Crystal & Symmetry & Case & Functional & Remark & Result \\
\hline
silicon carbodiimide nitride & Aea2, No. 41 & iridium-on-silicon substitution (IrSi) & DD-RSH-CAM & - & ZPL position for electron capture by a center of charge 0 4.10 eV; lattice relaxation energy for electron capture by the 0 charge state 0.95 eV; ⟨ħω⟩ (e⁻ capture, initial q = 0) 107 meV; classical ΔEb for nonradiative electron capture at charge 0 2.60 eV; vertical emission energy for radiative electron capture by the 0 state 3.15 eV; photoluminescence linewidth at room temperature for recombination of a conduction-band electron with the defect in charge state 0 0.76 eV \\
amorphous In-Zn oxide (In:Zn = 2:1) & - & In atom (bonded to 6 O at 2.11 to 2.33 Å), defect-free, quenched sample 7 & LAK on r²SCAN geometries & such values missed their lab check, which had only other elements; a learned potential made the glass & ¹¹⁵In C_Q 190 MHz \\
α-aluminium oxide & R-3c, No. 167 & sulfur-on-oxygen substitution (SO), charge +1, spin 1/2, about C2 symmetry, nucleus: Al with 6 O at 1.84 to 2.06 Å, 4.74 Å from the atom with the most spin, mean of 2 alike & DD-PBE0 on HSE06 geometries & this charge is never the stable one & quadrupole coupling constant CQ(²⁷Al) 3.59 MHz; Voronoi spin population of the atom 0.004 electrons \\
hafnium zirconate & Pc, No. 7 & yttrium–magnesium complex (YHf–MgHf), polar orthorhombic phase, Hf and Zr in alternate (001) planes, charge 0, spin 1/2, about C1 symmetry, nucleus: Zr with 7 O at 2.05 to 2.27 Å, 2.09 Å from the atom with the most spin & PBEsol on HSE06 geometries & a lower, rearranged state exists; the isotropic part is numerically unsure by about 3 MHz; the isotropic part lacks core polarization & isotropic hyperfine parameter a for zirconium-91 10.8 MHz \\
cubic indium sesquioxide & - & vacancy–tungsten complex (VIn–WIn), charge +1, spin 1/2, on the In site with 6 O at a mean 2.18 Å and the In site with 6 O at a mean 2.19 Å, about C1 symmetry, nucleus: In with 6 O at 2.15 to 2.20 Å, 4.51 Å from the atom with the most spin & r²SCAN on HSE06 geometries & this charge is never the stable one; the isotropic part lacks core polarization & isotropic part of the ¹¹⁵In hyperfine interaction -33.3 MHz; axial component of the ¹¹⁵In hyperfine tensor, (A∥ − a_iso)/2 1.43 MHz \\
amorphous In-Zn oxide (In:Zn = 5:1) & - & In atom (neighbours O at 2.00, 2.05, 2.09 and 2.13 Å; nearest metal Zn at 3.16 Å; 3.96 Å from the defect) at interstitial H (charge +1; as a hydroxyl; nearest metals In at 2.6 Å, In at 2.7 Å, In at 2.8 Å, In at 2.9 Å and In at 3.1 Å) & LAK on r²SCAN geometries & such values missed their lab check, which had only other elements; a learned potential made the glass & ¹¹⁵In C_Q -257 MHz; quadrupole asymmetry parameter η 0.39 \\
ruthenium monosilicide & Pm-3m, No. 221 & Al in solid solution, chemical potentials bounded by the elemental phases or spontaneous vacancy formation, competing compounds not considered & r2SCAN & this method missed its lab check; may not be converged with the cell's size; this route is in doubt & equilibrium Ea for Ru-vacancy-assisted diffusion from the ground-state site, Ru-rich 7.88 eV; Si-rich equilibrium activation enthalpy of diffusion via V_Ru, with its most stable site as the zero of energy 7.07 eV \\
pristine β-Si3N4(10-10) & - & Cl atom (bonded to Si, and to Si of the surface) of intact adsorbed SiMe3Cl, θ = 0.76 nm⁻² & r²SCAN ΔSCF on r²SCAN+rVV10 geometries & its lab check passed, but had no case like this; at best metastable, as a reacted form is lower & Cl 2p3/2 binding energy (referenced to the vacuum level of the adsorbate-free surface, calibrated to one measured line) 206.95 eV \\
gaseous Zn(SH)2 & - & name: bis(sulfanyl)zinc & G0W0@ωB97X-D3(BJ)//ωB97X-D3(BJ) & not checked against measurements & binding energy of occupied level 8 counted down from the HOMO, degenerate levels counted once 22.6 eV \\
GaAl7N8 & Cm & Pb on Ga's site, an ordered alloy & r²SCAN with HSE06 band edges & such peaks were too low in GaN; this method missed its lab check on levels & emission peak energy for radiative hole capture in charge state 0 2.62 eV \\
amorphous In-Ga-Zn-O (In:Ga:Zn = 3:2:1) & - & In atom (neighbours O at 2.14, 2.14, 2.22, 2.22 and 2.53 Å; H at 1.91 Å; nearest metal Ga at 3.00 Å; 1.91 Å from the defect) at an O vacancy holding two H (charge 0; as two H on metals; the missing O was bonded to 2 In and 1 Ga; nearest metals Ga at 2.0 Å, In at 2.0 Å, In at 2.2 Å, Ga at 3.2 Å and Ga at 3.4 Å) & HSE06 ΔSCF on r²SCAN geometries & not checked against measurements; a learned potential made the glass & In 3d binding energy relative to the average for indium in the defect-free film 0.16 eV \\
amorphous indium-zinc oxide (1:1 In:Zn) & - & O atom (bonded to 1 In and 2 Zn; 1.90 Å from the defect) at interstitial H (charge +1; as a hydroxyl; nearest metals Zn at 2.3 Å, Zn at 2.3 Å, Zn at 2.6 Å, Zn at 2.9 Å and In at 3.0 Å) & HSE06 on r²SCAN geometries & such values missed their lab check; a learned potential made the glass & C_Q(¹⁷O) 4.43 MHz \\
zinc(II) oxide & - & iron interstitial (Fe_i), q = +2, S = 4/2, without phonon–carrier scattering, n_def = 1×10²⁰ cm⁻³ & HSE06 (partly with r²SCAN force constants) + T-matrix and Boltzmann transport & the same calculation in r2SCAN missed its lab check on dopants that give free carriers; the defect's scattering is probably a little low; leaves out scattering by the defect's spin or reorientation & ⟨τph-def⁻¹⟩ at 1.5 THz (IFC perturbation only) 17 ns⁻¹; ⟨τph-def⁻¹⟩ at 2 THz (IFC perturbation only) 71 ns⁻¹; ⟨τph-def⁻¹⟩ at 3 THz (IFC perturbation only) 100 ns⁻¹; ⟨τph-def⁻¹⟩ at 4 THz (IFC perturbation only) 100 ns⁻¹ \\
Ga_Si defect near the interface between amorphous SiO2 and the amorphous InGaZnO4 beneath it & - & 0.3 Å from interface 2 in a-SiO2, coordinated by 4 O & HSE06 & one site in one model & net spin moment, q = +1 0.00 Bohr magnetons; nearest-neighbor distance of the Ga atom, to O, charge state +1 1.741 Å; IAO charge of the Ga atom, charge state +1 1.17 e \\
SiH2I adsorbed on the Si-terminated (011) surface of MnP-type RhSi (axes b < a < c) with 12.6 Si per nm² adsorbed beforehand & - & slab cell with a surface area of 1.58 nm² & optB88-vdW//rev-vdW-DF2 & the same calculation in rev-vdW-DF2 missed its lab check on clean surfaces; the search may have missed a lower arrangement of the layer & formation energy relative to SiH4(g), HI(g) and H2(g) -1.61 eV; ΔE_ads relative to the clean surface (positive = weaker adsorption) 0.62 eV \\
surface of amorphous HfO2, initially bare, where 0.8 O per nm² are each replaced by 2 Br & - & recoil ejection of HfBr from the surface, HfBr incl. shared ligands, outward surface-normal kick, 5 Hf-O, 1 Br-Hf surface bonds, Hf 1.65 Å below the top atom, 1.19 nm² cell, 0 K & r²SCAN+rVV10 on r²SCAN geometries & not checked against measurements; a learned potential made the glass & unrelaxed binding energy of HfBr (cost of removal as a neutral unit, all atoms fixed) 20.91 eV \\
(101) surface of α-cristobalite SiO2 with 4.9 Q³ silanols/nm² & - & those unreacted O-H bonds that were held in place (1 per cell) around the step O-H* + HfCp2Cl2 → O-Hf(C5H5)2Cl* + HCl, 1.6 nm² per periodic cell & finite-field PBEsol & not checked against measurements; each bond is taken as a local mode & total infrared stretching intensity before the reaction step, polarised perpendicular to the surface 2 km/mol \\
amorphous indium-gallium oxide (1:1 In:Ga) & - & O atom (bonded to 1 In and 2 Ga; 3.04 Å from the defect) at an O vacancy (charge 0; the missing O was bonded to 2 In and 2 Ga; nearest metals In at 2.0 Å, Ga at 2.0 Å, Ga at 2.4 Å, In at 2.9 Å and In at 3.4 Å) & HSE06 on r²SCAN geometries & such values missed their lab check; a learned potential made the glass & C_Q(¹⁷O) 5.17 MHz \\
SiFI2 adsorbed on the Si-terminated Mo5Si3(110) surface & - & - & r²SCAN+rVV10//rev-vdW-DF2 & the same calculation in rev-vdW-DF2 missed its lab check & reaction energy of formation from gaseous HF, SiH4, HI and H2 -4.05 eV \\
amorphous In-Ga-Zn-O (In:Ga:Zn = 2:3:1) & - & O atom (bonded to 1 In and 2 Ga; 3.83 Å from the defect) at an O vacancy holding one H (charge +1; as H on metal; the missing O was bonded to 2 In and 2 Ga; nearest metals Ga at 1.9 Å, Ga at 2.2 Å, In at 2.4 Å, In at 2.4 Å and Zn at 3.5 Å) & r2SCAN & not checked against measurements; a learned potential made the glass; without the cell's charged background, about 0.2 eV higher per unit of positive charge; with the core hole its sign may differ & initial-state chemical shift of the O 1s binding energy from its mean in the defect-free film 0.20 eV; initial-state O 1s core-level binding energy shift relative to the same atom in the defect-free structure 0.07 eV \\
cubic yttrium(III) oxide & - & hafnium–germanium complex (HfY–GeY), charge-state-specific ground-state geometry & DD-r²SCAN & not checked against measurements & (-/2-) level relative to the valence band maximum 5.96 eV; pressure coefficient of ε(-1/-2) − EV 25 meV/GPa; pressure coefficient of EC − ε(-1/-2) 4 meV/GPa \\
ZrSSe-over-ZrSe2 heterostructure (Se-Zr-S upward) with a top-layer displacement of 5/12 along the long cell diagonal relative to AbC CbA stacking & - & site labels read bottom to top with capitals for anions, layers strained to one common lattice, AbC AcB stacking at 1/3 & r²SCAN+rVV10 & not checked against measurements & E − E(AbC AcB) 7.71 meV per unit cell; interlayer distance between facing atomic planes 3.211 Å; potential step (top vacuum minus bottom vacuum) 127.9 mV \\
near-interface Si dangling bond backed by three C, SiO2 on the polar faces of 4H-SiC, model 3 & - & 0.6 Å into the 4H-SiC from interface 1, the Si face, (0001), of 4H-SiC against SiO2, total charge 0, reaction: Si• + NH3 → Si-NH2 + H & HISS + transition-state theory with a kT/h prefactor & one path at one site in one model; the dangling bond's spin starts on another atom; the bonds that change differ from those named; the released atom ends up bonded, not free; not checked against measurements & log10 of the ZPE-corrected forward rate constant in s⁻¹ at 125 °C 5.2; log10 of the ZPE-corrected forward rate constant in s⁻¹ at 400 °C 8.6; log10 of the backward rate constant in s⁻¹, including ZPE correction, at 125 °C -11.7; log10 of the backward rate constant in s⁻¹, including ZPE correction, at 400 °C -1.4 \\
Mo/Si-terminated tetragonal MoSi2(110) with one Mo atom at 2.3 Å depth replaced by Mg & - & - & rev-vdW-DF2 & this method missed its lab check on pure metals & substitution energy of Mg for Mo relative to bulk Mg and bulk Mo 2.72 eV; E_seg (vs. equivalent site 4.6 Å deep, negative when this site is preferred) -0.33 eV \\